[r2SCAN] Nb3B4 (space group Immm), +1.5% shear strain between [010] and [001]: lowest optical phonon frequency at Γ (imaginary shown as negative) = 197.5 cm-1
[PBEsol] Si₃Sn (space group Cm, No. 8): lowest optical phonon frequency at Γ (imaginary shown as negative) = 52.41 cm-1
[r2SCAN] AlInO₆Y₂ (space group Cm, No. 8), -2% (100) biaxial strain: lowest optical phonon frequency at Γ (imaginary shown as negative) = 90.05 cm-1
[PBEsol] Sr2Zn3O5 (space group Immm): lowest optical phonon frequency at Γ (imaginary shown as negative) = -65.54 cm-1